DFT results

Compound  Symmetry  Theory  Remark  Formation energy [eV per atom]
V5Si  Cmmm  r²SCAN+D3(BJ)-ATM  -  -0.3
TiTaMnIr  F-43m  rMS-RPBEl  doubtful: it includes the strain energy of another functional's geometry  -0.5